Q: What does HISS give for an O vacancy with added N near the interface of amorphous HfO2 on amorphous InGaZn4O7 (1.0 Å into the amorphous HfO2 from interface 1) (remark: one site in one model; the defect moves or rebonds away from this site; a lower structure may be missing; includes a wider rearrangement of the stack; not checked against measurements)?
A: The energy required to remove the N atom to a free atom, with the Fermi level at the VBM of amorphous InGaZn4O7 is 7.89 eV and the binding energy of N relative to a free N atom (positive if bound), Fermi level at midgap of amorphous InGaZn4O7 is 2.80 eV.

Q: What does r2SCAN meta-GGA give for V_O + N near the interface of o-HfO2(100) on amorphous SiO2 (d = 0.7 Å from interface 1, in the o-HfO2 region) (remark: one site in one model; a lower state of another sort isn't counted; not checked against measurements)?
A: The E_b(N) at constant q = +2 (vs. free N atom, E_b > 0 means bound) is 2.03 eV and the binding energy (positive if bound) relative to a free N atom (Fermi level at mid-gap of orthorhombic HfO2) is 3.73 eV.

Task: estimate the HSE06 hybrid DFT result for O vacancy with added N near the amorphous Al2O3/amorphous In3GaZn2O8 interface (6.7 Å into the a-In3GaZn2O8 from interface 2) (remark: one site in one model; the defect moves or rebonds away from this site; a lower structure may be missing; includes a wider rearrangement of the stack; an unsure charge correction; its depth differs with its charge; not checked against measurements).
Answer: energy required to remove the N atom to a free atom, with the Fermi level at the VBM of amorphous In3GaZn2O8 5.35 eV